According to DFT-PBEsol, Mg3Ir2RhSn3 (P-62m) has a compression modulus of 120 GPa. At the DFT-PBEsol level, Ca4 Cl1 P1 Te2 (I4/mmm) shows a compression modulus of 39 GPa. According to PET-OMat-S (machine-learned potential), In2 Ni1 Pd1 (Fm-3m) has a compression modulus of 111 GPa. According to DFT-PBEsol, MoWV4 (F-43m) has a compression modulus of 240 GPa. According to DFT-PBEsol, ordered Ga0.5Al0.5Sb (C2/m) has a compression modulus of 50 GPa. At the DFT-PBEsol level, Se2 Te1 Y2 (Immm) shows a compression modulus of 41 GPa. According to DFT-PBEsol, Al2 Be1 Te4 (I-4) has a compression modulus of 38 GPa. According to DFT-PBEsol, ordered Hf0.5Ti0.5Se2 (P2_1) has a compression modulus of 54 GPa. According to DFT-PBEsol, Mn1 Ta3 (P4/mmm) has a compression modulus of 223 GPa. At the PET-OMat-S (machine-learned potential) level, Cd1 Pb2 Sn1 Te4 (R-3m) shows a compression modulus of 39 GPa. According to PET-OMat-S (machine-learned potential), Rh4CuAl5 (P4/mmm) has a compression modulus of 169 GPa. At the DFT-PBEsol level, In1 Pd1 Sr1 (C2/m) shows a compression modulus of 52 GPa. According to PET-OMat-S (machine-learned potential), Ir3 Ru1 Sr8 (Pm-3m) has a compression modulus of 35 GPa. According to rVV10, Pd3TeS2Se3 (P3m1) has a compression modulus of 62 GPa. According to DFT-PBEsol, P1 Pt3 Sr1 (P4mm) has a compression modulus of 150 GPa. According to MACE-MPA-0 (machine-learned potential), RbGaH (R-3m) (remark: doubtful: it relaxed to a cell whose proportions differ from the given one's by over 8%) has a compression modulus of 15 GPa. According to DFT-PBEsol, BaAuIn5 (P4/mmm) has a compression modulus of 49 GPa. According to DFT-PBEsol, At3 K1 Rb2 (P-3m1) has a compression modulus of 10 GPa. At the DFT-PBEsol level, C5 Nb2 Si2 Ti1 (R3m) shows a compression modulus of 195 GPa. At the DFT-PBEsol level, Al4 Ni1 Pt2 Ru1 (Cmmm) shows a compression modulus of 200 GPa. At the PET-OMAD-S (machine-learned potential) level, Pt4 Sb4 Sc3 Y1 (P-43m) shows a compression modulus of 118 GPa. At the DFT-PBEsol level, ordered Mg2Ta0.5Nb0.5N3 (C2) shows a compression modulus of 152 GPa. According to DFT-r2SCAN, Pb3 S1 Sn1 Te3 (Pmm2) has a compression modulus of 33 GPa. According to DFT-PBEsol, ordered MgTe0.5Se0.5 (P-4m2) has a compression modulus of 42 GPa.